{"formula": "gaseous IrO2F", "case": "name: fluorodioxoiridium", "xc": "PBE0-D3(BJ)//ωB97X-D3(BJ)", "remark": "not checked against measurements; the double hybrid and the other functionals disagree", "vertical IE [eV]": 11.01}
{"formula": "gaseous La(SiH3)3", "case": "name: tris(silyl)lanthanum", "xc": "ωB97M-V//ωB97X-D3(BJ)", "remark": "not checked against measurements", "vertical IE [eV]": 8.19, "adiabatic ionization energy (rearranged cation) [eV]": 5.86, "vertical electron affinity [eV]": 1.43, "EA_ad [eV]": 1.67, "vertical electron detachment energy of the anion [eV]": 1.71}
{"formula": "gaseous AsH(iPr)", "case": "name: hydrido(isopropyl)arsenic", "xc": "ωB97M-V//ωB97X-D3(BJ)", "remark": "not checked against measurements", "vertical IE [eV]": 8.30, "adiabatic ionization energy (rearranged cation) [eV]": 7.72, "vertical electron affinity [eV]": 0.94, "EA_ad [eV]": 1.03, "vertical electron detachment energy of the anion [eV]": 1.03}
{"formula": "gaseous SiH2(NSi2H6)", "case": "name: (disilylamido)dihydridosilicon", "xc": "PBE0-D3(BJ)//ωB97X-D3(BJ)", "remark": "not checked against measurements", "vertical IE [eV]": 7.80, "adiabatic ionization potential [eV]": 6.70, "vertical electron affinity [eV]": 0.77, "EA_ad [eV]": 1.64, "vertical electron detachment energy of the anion [eV]": 2.43}
{"formula": "gaseous HfCl(OEt)", "case": "name: chloro(ethoxo)hafnium", "xc": "CCSD(T)//ωB97X-D3(BJ)", "remark": "not checked against measurements; the spin-orbit correction may lower a closed shell slightly too much", "vertical IE [eV]": 7.39, "adiabatic ionization potential [eV]": 6.93, "vertical electron affinity [eV]": 0.50, "EA_ad [eV]": 0.68}
{"formula": "gaseous SiH3(NHtBu)", "case": "name: (tert-butylamino)silane", "xc": "r²SCAN-D4//ωB97X-D3(BJ)", "remark": "not checked against measurements", "vertical IE [eV]": 8.47, "adiabatic ionization potential [eV]": 8.08}
{"formula": "gaseous MgF(NH2)", "case": "name: amidofluoromagnesium", "xc": "ωB97M-V//ωB97X-D3(BJ)", "remark": "not checked against measurements", "vertical IE [eV]": 9.28, "adiabatic ionization potential [eV]": 9.00, "vertical electron affinity [eV]": 0.03, "EA_ad [eV]": 0.30, "vertical electron detachment energy of the anion [eV]": 0.87}
{"formula": "gaseous WOS2", "case": "name: oxodisulfidotungsten", "xc": "ωB97M-V//ωB97X-D3(BJ)", "remark": "not checked against measurements", "vertical IE [eV]": 9.38, "adiabatic ionization energy (rearranged cation) [eV]": 9.12, "vertical electron affinity [eV]": 3.44, "EA_ad [eV]": 3.81, "vertical electron detachment energy of the anion [eV]": 4.38}
{"formula": "gaseous AlH2(iBu)", "case": "name: dihydrido(isobutyl)aluminium", "xc": "B2GP-PLYP-D3(BJ)//ωB97X-D3(BJ)", "vertical IE [eV]": 9.65, "adiabatic ionization potential [eV]": 8.61}
{"formula": "gaseous Hf(NMe2)(OEt)", "case": "name: (dimethylamido)(ethoxo)hafnium", "xc": "B2GP-PLYP-D3(BJ)//ωB97X-D3(BJ)", "remark": "not checked against measurements", "vertical IE [eV]": 6.11, "adiabatic ionization potential [eV]": 5.80}
{"formula": "gaseous ReO2Cl2", "case": "name: dichlorodioxorhenium", "xc": "r²SCAN-D4//ωB97X-D3(BJ)", "remark": "not checked against measurements", "vertical IE [eV]": 9.05, "adiabatic ionization potential [eV]": 8.62, "vertical electron affinity [eV]": 2.16, "EA_ad [eV]": 2.56, "vertical electron detachment energy of the anion [eV]": 2.87}
{"formula": "gaseous MoO2HCl", "case": "name: chlorohydridodioxomolybdenum", "xc": "r²SCAN-D4//ωB97X-D3(BJ)", "remark": "not checked against measurements", "vertical IE [eV]": 11.74, "adiabatic ionization energy (rearranged cation) [eV]": 8.89, "vertical electron affinity [eV]": 1.70, "EA_ad [eV]": 2.32, "vertical electron detachment energy of the anion [eV]": 2.66}
{"formula": "gaseous GeF2(NH2)2", "case": "name: diaminodifluorogermane", "xc": "r²SCAN-D4//ωB97X-D3(BJ)", "remark": "not checked against measurements", "vertical IE [eV]": 10.23, "adiabatic ionization potential [eV]": 9.64, "EA_ad [eV]": 0.31, "vertical electron detachment energy of the anion [eV]": 2.39}
{"formula": "gaseous Hhfac", "case": "name: hexafluoroacetylacetone (enol)", "xc": "B2GP-PLYP-D3(BJ)//ωB97X-D3(BJ)", "vertical IE [eV]": 10.75, "adiabatic ionization potential [eV]": 10.31, "EA_ad [eV]": 1.60}
{"formula": "gaseous MoH2F4", "case": "name: tetrafluorodihydridomolybdenum", "xc": "r²SCAN-D4//ωB97X-D3(BJ)", "remark": "not checked against measurements", "vertical IE [eV]": 11.48, "adiabatic ionization energy (rearranged cation) [eV]": 8.50, "vertical electron affinity [eV]": 2.42, "EA_ad [eV]": 3.03, "vertical electron detachment energy of the anion [eV]": 3.51}
{"formula": "gaseous GeCl(OH)", "case": "name: chloro(hydroxo)germanium", "xc": "PBE0-D3(BJ)//ωB97X-D3(BJ)", "remark": "not checked against measurements", "vertical IE [eV]": 10.47, "adiabatic ionization potential [eV]": 9.88, "vertical electron affinity [eV]": 0.56, "EA_ad [eV]": 0.82, "vertical electron detachment energy of the anion [eV]": 1.02}